Calculated properties

[r2SCAN+U] trilithium vanadate (space group #62): formation energy = -2.50 eV per atom